Computed values

Within DFT-HSE06, Ca5Ge3O11 [P-1] is found to have a theoretical min. direct gap of 5.23 eV.

Aurivillius-phase SrBi2Ta2O9 [Cmc21] was studied in DFT-HSE06, where its theoretical min. direct gap equals 3.78 eV. Measurements on it find a band gap of 3.94 eV (photoconductivity).

melilite-type Ca2ZnSi2O7 was studied in DFT-HSE06, where its theoretical min. direct gap equals 6.28 eV.

Within DFT-HSE06, α-boric oxide is found to have a theoretical min. direct gap of 8.72 eV.